* calcium copper fluoride CaCuF$_6$ (No. 148), +1.6% biaxial strain in the (0001) plane, other dimensions held: DFT (PBEsol) spin polarisation near the Fermi level 99.98 %, largest spin moment on one atom 0.518 μB, energy relative to the unstrained cell 0.713 meV/atom, mean in-plane stress, positive in tension 0.473 GPa
* dysprosium ruthenium silicide DyRuSi$_3$ (No. 107): r2SCAN meta-GGA spin polarisation near the Fermi level -62.70 %, largest spin moment on one atom 4.711 μB
* Co$_7$Cu intermetallic (No. 225): HSE06 hybrid DFT spin polarisation near the Fermi level -21.18 %, largest spin moment on one atom 2.168 μB
* lanthanum titanium gallium carbide LaTi$_2$GaC (No. 123): r2SCAN meta-GGA spin polarisation near the Fermi level 32.32 %, largest spin moment on one atom 0.568 μB
* antiperovskite Er$_3$InN: DFT (PBEsol) spin polarisation near the Fermi level -92.63 %, largest spin moment on one atom 2.557 μB
* ErPt$_5$ intermetallic (No. 191): HSE06 hybrid DFT spin polarisation near the Fermi level -0.53 %, largest spin moment on one atom 2.996 μB
* FeGeO$_3$ (No. 51), on the lattice of CuGeO3: rVV10 spin polarisation near the Fermi level -90.54 %, largest spin moment on one atom 3.451 μB
* W$_2$Co$_3$Cu intermetallic (No. 166): HSEsol spin polarisation near the Fermi level -13.33 %, largest spin moment on one atom 2.154 μB
* vanadium fluoride VF$_3$ (No. 221): LDA+U spin polarisation near the Fermi level 100 %, largest spin moment on one atom 1.894 μB
* RhCu intermetallic (No. 166), on the lattice of PtCu: MS2 spin polarisation near the Fermi level -21.83 %, largest spin moment on one atom 0.329 μB
* HfCo$_2$Cu intermetallic (No. 123), on the lattice of HfRh2Cu: r2SCAN meta-GGA (remark: doubtful) spin polarisation near the Fermi level -41.22 %
* ScCo$_4$Au intermetallic (No. 216): WC spin polarisation near the Fermi level -80.64 %, largest spin moment on one atom 1.524 μB
* Fe2PbO4 (Fd-3m): r2SCAN meta-GGA (remark: not the ground state) spin polarisation near the Fermi level -20.89 %, largest spin moment on one atom 4.048 μB
* ScTiCo$_2$ intermetallic (No. 65): DFT (PBEsol) spin polarisation near the Fermi level 10.16 %, largest spin moment on one atom 0.589 μB
* TiCoNiAl3 (I4/mmm): r2SCAN meta-GGA spin polarisation near the Fermi level 5.10 %, highest zone-centre vibration of the computed cell 382.1 cm⁻¹, largest spin moment on one atom 1.099 μB
* Mn$_3$Sn$_2$Al intermetallic (No. 65): r2SCAN meta-GGA (remark: not the ground state; doubtful: two programs disagree under PBEsol) spin polarisation near the Fermi level -37.74 %